Computed values

Crystal & Symmetry & Method & Result \\
\hline
Sr5CuF12 & Cmm2 & r2SCAN & D$_{calc}$ 4.16 g/cc; signed distance to the hull of all other phases (positive above) 68 meV per atom; atomisation energy per atom 5.08 eV per atom \\
Ti$_{2}$MoCu & No. 123 & PBE & computed electronic band gap 0.0 eV \\
Mg$_{2}$SiSe$_{4}$ & No. 82 & r2SCAN+rVV10 & D$_{calc}$ 3.70 g/cc; signed distance to the hull of all other phases (positive above) 73 meV per atom; atomisation energy per atom 3.76 eV per atom \\
Tl$_{6}$GeO$_{4}$(AsO$_{4}$) & No. 143 & r2SCAN & net magnetization 0.0 μB per atom \\
niobium pentabromide & No. 12 & r2SCAN+rVV10 & net magnetization 0.0 μB per atom \\
rubidium orthovanadate & No. 121 & r2SCAN & net magnetization 0.0 μB per atom \\
K3TaSe6 & P1 & PBEsol & net magnetization 0.0 μB per atom \\
Ca$_{2}$Al$_{2}$(B$_{2}$O$_{5}$)(BO$_{3}$)$_{2}$ & No. 2 & r2SCAN & net magnetization 0.0 μB per atom \\
Au$_{2}$P$_{5}$ & No. 12 & r2SCAN & high-frequency dielectric constant ε$_{∞}$ (r2SCAN) 15.78 \\
Gd2Fe2Br & P63/mmc & r2SCAN+rVV10 & cell volume per atom 22 Å³ per atom \\
Ba5PdZn2 & Fmmm & r2SCAN & cell volume per atom 39 Å³ per atom \\
Sn$_{2}$SbSe$_{2}$I$_{3}$ & No. 63 & r2SCAN+rVV10 & D$_{calc}$ 5.84 g/cc; atomisation energy per atom 2.79 eV per atom \\